{"compound": "O vacancy near the monoclinic-HfO2(001)/amorphous-SiO2 interface", "system": "0.8 Å from interface 2 on the m-HfO2 side, 2-fold Hf-coordinated site", "method": "HISS", "remark": "one site in one model; the same calculation in HSE06 missed its lab check", "transition level above valence band of monoclinic HfO2 (+2/+1) [eV]": 4.23, "transition level above valence band of monoclinic HfO2 (+1/0) [eV]": 4.86, "transition level above valence band of monoclinic HfO2 (0/-1) [eV]": 6.12}